crystal  symmetry  case  functional  result
InAl5NP3As2  Pm, monoclinic  -  PET-OMAD-S (machine-learned potential)  V/N 20.0 Å³/atom
Hf4ZrS9Te  P3m1  +1% biaxial strain in the (0001) plane  optB88-vdW  density of states N(E) averaged over approximately EF ± 0.4 eV 0.180 states/eV per atom